Within GGA-PBEsol, Be₂CuRu (P4/mmm) is found to have a volume per atom of 10.1 Å³ per atom. HfNiS₂ (P3m1) (temperature: 600, doping: 21) was studied in r²SCAN, where its conductivity effective mass m*c at 600 K for an electron concentration of 10²¹ cm⁻³ equals 0.98 m_e, its Fermi surface complexity factor at an electron concentration of 10²¹ cm⁻³ and 600 K equals 6.4, its (S²σ)_max for electron doping along the highest-PF axis (CRTA, τ = 10 fs, T = 600 K) equals 78.1 μW/(cm K²), its conductivity effective mass m*c at 600 K for a hole concentration of 10²¹ cm⁻³ equals 0.65 m_e, its Nv*K* (p = 10²¹ cm⁻³, T = 600 K) equals 1.2 and its doping-optimized p-type power factor along the most favorable axis at 600 K for a 10 fs scattering time equals 15.3 μW/(cm K²).